DFT results

formula	space group	system	functional	remark	DOS within ~0.2 eV of E$_F$ [states/eV per atom]
Ga2B3N3P2	I-4m2	at 6 GPa	r2SCAN meta-GGA	doubtful: the cell's symmetry or starting geometry may have kept it from a lower structure	0.329
orthorhombic Mg$_3$In$_2$Ga$_3$	Immm	-	DFT (PBEsol)	-	0.388